crystal; space group; system; theory; remark; result
(OH + H)/AlN(10-10) (one Al-OH bond per top Al, one N-H bond per top N); -; "N atom (in C8H25HfN4; bonded to 2 C and Hf; one of 3 alike) of reacted Hf(NMe2)4 (split into C6H18HfN3 (on O) and C2H7N (with H from the slab, with no bond to the surface)), coverage = 1.08/nm2"; HSE06 ΔSCF on r2SCAN+rVV10 geometries; "not checked against measurements; the surface is metastable, as it has a lower form; other products may be lower"; ΔEB(N 1s) vs. N bonded to 2 C and 1 Hf in Hf(NMe2)4(g) -1.30 eV
thermal ALD of MoSi2 on Mo/Si-terminated tetragonal MoSi2(110) from MoBr4, then SiH3Cl; -; doses: 10 Pa for 2 s then 100 Pa for 10 s, with 5 s purges; a mean-field microkinetic model on optB88-vdW//rev-vdW-DF2 (worse than guessing on published processes); "this model missed its lab check; growth from the precursor alone may be false; no growth of MoSi2; that may be false, as this functional puts deposition too far uphill"; "net growth per cycle of molybdenum at a deposition temperature of 400 °C 0.012 atoms/nm²; net growth per cycle of silicon at a deposition temperature of 400 °C 0.024 atoms/nm²"
zirconium(IV) silicate (ZrSiO4); I41/amd; Al–vacancy defect pair (Al_Si–V_O), spin-1/2 center with charge +2 and roughly C1 symmetry; DD-PBE0 on HSE06 geometries; -; "summed spin population Σρ(Al) 0.00 electrons; summed spin population Σρ(O) 1.02 electrons; summed spin population Σρ(Si) 0.00 electrons; summed spin population Σρ(Zr) -0.02 electrons"
MgO; Fm-3m; B on Mg's site next to Sc on Mg's site, charge +1, spin 1/2, about Cs symmetry, nucleus: O with 4 Mg at 1.98 to 2.12 Å and 1 Sc at 2.04 Å, 2.76 Å from the atom with the most spin, mean of 2 alike; r2SCAN on HSE06 geometries; -; "e²qQ/h for ¹⁷O 1.48 MHz; site spin magnetisation (Voronoi-cell integration) 0.044 electrons"
α-cristobalite SiO2(101) with 4.9 single silanols per nm²; -; "reaction O-InMe2* + H2Se → O-InMe(SeH)* + CH4 (co-reactant's ligand exchange; following O-H* + InMe3 → O-InMe2* + CH4; the grafted In is bonded to one O and one OH of the surface), 1.63 nm² cell"; HSE06-D3(BJ)//r2SCAN+rVV10; not checked against measurements; "binding energy of the reactant to the surface (negative if bound) -0.50 eV; overall reaction energy ΔE (isolated reactants → isolated products) -1.49 eV; net energy change from isolated reactants to isolated products at the most favorable site examined -1.58 eV; reaction energy ΔE from non-interacting reactants to adsorbed products, desorption not included -1.65 eV; energy required to desorb the gaseous product 0.15 eV"
pristine Al(111) slab; -; "gain peak (mostly the antisymmetric C-H stretch of CH3 bonded to N; the 3rd highest in wavenumber of 5 such) in the infrared difference spectrum (after less before, reacting groups only, field normal to the surface, 20 cm-1 line width) of the step Hf(NMe2)4 → Hf(NMe2)3* + NMe2*, 1.1 nm² surface cell"; r2SCAN+rVV10; "such values missed their lab check in r2SCAN+rVV10; the product may have lower forms"; wave number (harmonic) 3021 cm⁻¹
amorphous 2:1:3 indium-gallium-zinc oxide; -; "O atom (bonded to 2 In and 1 Zn; 3.38 Å from the defect) at an O vacancy (charge 0; the missing O was bonded to 2 In and 1 Zn; nearest metals In at 1.7 Å, In at 2.2 Å, Zn at 2.4 Å, In at 3.0 Å and In at 3.1 Å)"; r²SCAN; "not checked against measurements; a learned potential made the glass; with the core hole its sign may differ"; "initial-state O 1s binding energy relative to the average for oxygen in the defect-free film -0.36 eV; defect-induced initial-state shift in the O 1s binding energy of the same atom 0.02 eV"
hexagonal lanthanum sesquioxide; -; Zr–O defect pair (Zr_La–O_i), charge +2, spin 1/2, about C1 symmetry, nucleus: La with 7 O at 2.34 to 2.74 Å, 4.76 Å from the atom with the most spin; r2SCAN on HSE06 geometries; the isotropic part lacks core polarization; "isotropic HFCC for lanthanum-139 13.6 MHz; b(¹³⁹La) (A∥ = a_iso + 2b) 4.88 MHz"
interstitial H near the interface of HfO2 on Ge(001); -; 3.8 Å into the amorphous HfO2 from interface 1, the upper (001) face of Ge against HfO2, bonded to 1 O at charge +1, bonded to 3 Hf at charge -1; HSE06; "one site in one model; one charge is only metastable; includes a wider rearrangement of the stack; its rebonding leaves an atom further out short of a bond; its depth differs with its charge; this method missed its lab check"; "Et − Ev (+1/0), Ge 2.23 eV; depth of the (+1/0) transition level below the Ge conduction band edge -1.57 eV; ε(+1/0) − E_VBM, a-HfO2 4.15 eV; (+1/0) charge transition level below the CBM of amorphous HfO2 1.41 eV; Et − Ev (+1/-1), Ge 1.16 eV; depth of the (+1/-1) transition level below the Ge conduction band edge -0.50 eV"
first intermediate in the aqueous cleavage of the Si-O bond of Si(OH)2F-OH by acid hydrolysis with H3O⁺; -; "3 further explicit waters, etchant at 1 mol/L, associative path; at this point: adduct"; ωB97M-V/SMD//B3LYP-D4; -; "Wiberg index of the scissile Si–O bond to the leaving group 0.65; IAO net charge q(Si) of the central atom 1.94 e; IAO charge q(O) of the leaving atom -0.85 e"
hydroxylated monoclinic HfO2(-111), with 2.3 terminal OH, 2.3 bridging OH and 2.3 H2O per nm²; -; "N atom (in C8H25N4Sn; bonded to 2 C and Sn; one of 2 alike) of reacted Sn(NMe2)4 (turned into C8H25N4Sn (with H from the slab, on Hf and O)), coverage 0.76 per nm²"; HSE06 ΔSCF on r2SCAN+rVV10 geometries; "not checked against measurements; other products may be lower"; N 1s CLS w.r.t. N coordinated to 2 C and 1 Sn in a free Sn(NMe2)4 molecule -0.88 eV
I abstraction by adsorbed Al(N(CH3)2)3 from CuI* on Al/Cu-terminated η2-CuAl(001) (lattice axes ordered b < c < a), forming Al(N(CH3)2)3I* and Cu*; -; -; rev-vdW-DF2; "this method missed its lab check; the barrier may be too low, as DFT didn't follow the whole path"; activation energy Ea (reference: reactants adsorbed separately) 1.20 eV
amorphous 4:1:1 indium-gallium-zinc oxide; -; "O atom (bonded to 4 In; 3.91 Å from the defect) at interstitial H (charge -1; as a hydroxyl; nearest metals In at 2.5 Å, In at 2.5 Å, Zn at 2.5 Å, In at 2.8 Å and In at 3.0 Å)"; LAK on r2SCAN geometries; "such values missed their lab check; a learned potential made the glass; metals trap two of the electrons, and in HSE06 such forms are almost never as stable as charge +1; includes a lasting rearrangement of the glass"; oxygen-17 quadrupolar coupling C_Q 1.90 MHz
amorphous In-Zn-O with In:Zn = 1:2; -; "O atom (bonded to 1 In and 4 Zn; to 1 In and 3 Zn without the defect; 3.03 Å from the defect) at an O vacancy holding one H (charge -1; as H on metal; the missing O was bonded to 4 Zn; nearest metals Zn at 1.7 Å, Zn at 1.8 Å, Zn at 2.3 Å, Zn at 3.2 Å and Zn at 3.4 Å)"; LAK on r2SCAN geometries; "such values missed their lab check; a learned potential made the glass; it may ionize in a larger cell; metals trap two of the electrons, and in HSE06 such forms are almost never as stable as charge +1; includes a lasting rearrangement of the glass"; oxygen-17 quadrupolar coupling C_Q -3.24 MHz
SiH2I2* → SiHI2* + H* step on Si-terminated NbSi2(10-12) at a CH3O precoverage of 7.8 nm⁻²; -; supercell area of 1.53 nm²; harmonic transition-state theory on rev-vdW-DF2; "this method missed its lab check on clean surfaces' barriers; the surface itself rearranges; includes a transfer of charge that depends on the cell, and is probably overstated; the barrier may be too high, as the path starts above the reactants' lowest state; the layer rearranges into a higher form than its reference, and a lower one may exist; the barrier may be too low, as DFT didn't follow the whole path"; common logarithm of the rate constant of the back reaction in s⁻¹ per site, at 300 °C and unit coverages 3.7
β-gallium sesquioxide; -; Be–Sn defect pair (Be_Ga–Sn_Ga), charge +1, spin 1/2, on the Ga site with 4 O at a mean 1.84 Å and the Ga site with 6 O at a mean 2.00 Å, about Cs symmetry, nucleus: Ga with 4 O at 1.83 to 1.88 Å, 3.36 Å from the atom with the most spin, mean of 2 alike; PBEsol on HSE06 geometries; the isotropic part lacks core polarization; "gallium-69 contact hyperfine constant -11.1 MHz; Ga-69 dipolar hyperfine constant A_dip (A∥ = A_iso + 2A_dip) 0.28 MHz"